{"formula": "β-Si3N4", "case": "N(Si), charge state -1, C1 symmetry", "xc": "RPBE at r2SCAN's lattice", "remark": "the defect has a further local mode, which wasn't calculated", "mean distance from N to 2 N neighbours (for the defect's N) [Å]": 1.368}